Computed values

With r2SCAN meta-GGA, we obtain for a random substitutional alloy of HfₓV₁₋ₓO₂ (x = 0.875) (#14) a cell volume per atom of 11 Å³ per atom.

With HSE06 hybrid DFT, we obtain for a pair made of an Y atom occupying a Zr lattice site and a Si atom occupying a Zr lattice site (YZr–SiZr) in monoclinic ZrO₂ (#14) (remark: the host may rearrange around Si_Zr–Y_Zr(+1); the host may rearrange around Y_Zr(+1)) an E_bind (Fermi level at the host's own trapped hole's level, positive = bound) of 0.46 eV.

With r²SCAN with HSE06 band edges, we obtain for Cu on Ge's site in stannite Cu2HgGeS4 (I-42m) (in the growth that favours it most) (remark: further charges may be stable) a formation energy at the VBM for charge state -1 of 1.95 eV, a formation energy at the VBM for charge state -2 of 3.03 eV and a formation energy at the VBM for charge state -3 of 4.66 eV.

With r²SCAN+rVV10, we obtain for NaTcCl4 (P-1) an energy cost of exfoliation per unit area (ΔE_exf) of 13.4 meV/Å^2, an exfoliation energy of 53 meV/atom, a monolayer E_vac − E_VBM of 7.56 eV and an E_vac − E_CBM (monolayer) of 5.72 eV.

Calculations on the CeYbS₃(0 1 1) surface (#63) (outermost layer S, subsurface S, S and Ce₂Yb₂) with r2SCAN meta-GGA yield a S surface-atom displacement along the outward normal, referenced to the slab center of -0.22 Å.

With HSE06 hybrid DFT, we obtain for antisite Te on the Cd sublattice (TeCd) in hexagonal CdTe (remark: further charges may be stable) a (+1/+2) defect level above the top of the valence band of 0.16 eV, a (+1/+2) defect level below the bottom of the conduction band of 1.45 eV, a (0/+1) defect level above the top of the valence band of 0.41 eV, a donor ionization energy (0/+1) of 1.20 eV, a (-2/0) defect level above the top of the valence band of 1.50 eV and a (-2/0) defect level below the bottom of the conduction band of 0.11 eV.

Calculations on a pair made of antisite N on the O sublattice and a B atom occupying a Si lattice site (NO–BSi) in sinoite (Si₂N₂O) with HSE06 hybrid DFT yield an E_bind (EF at the VBM, positive = bound) of 1.85 eV, an E_bind (EF at midgap, positive = bound) of -0.84 eV, an E_bind (EF at the CBM, positive = bound) of -1.28 eV and an E_bind (neutral defects, positive = bound) of 1.11 eV.

Calculations on the Rb₂KBiF₆(1 0 0) surface (#225) (outermost layer half a layer of Rb, subsurface F, from the bulk band edges) with HSE06 hybrid DFT yield a conduction band minimum below the vacuum level of -0.2 eV.